Computed values

Task: estimate the r2SCAN result for CaAu2 in Imma (r2SCAN structure, axes a < b < c).
Answer: resistivity–mean free path product for transport along a, constant-λ approximation 12.8 ×10⁻¹⁶ Ω m², product of bulk resistivity and electron mean free path for current along b, with constant mean free path 22.0 ×10⁻¹⁶ Ω m², resistivity–mean free path product for transport along c, constant-λ approximation 15.0 ×10⁻¹⁶ Ω m² and ρλ product (constant mean free path, from the direction-averaged conductivity) 15.8 ×10⁻¹⁶ Ω m²